r2SCAN ΔSCF on r2SCAN+rVV10 geometries run on Cl–Si(100)(2×1) with one Si–Cl bond per dimer atom, N atom (bonded to 2 C, and to Si of the surface) of intact adsorbed imidazole, coverage 0.85 per nm² (remark: a bond of the surface opens) finished: BE(N 1s) relative to E_vac of the surface prior to adsorption (single-line experimental calibration) = 406.31 eV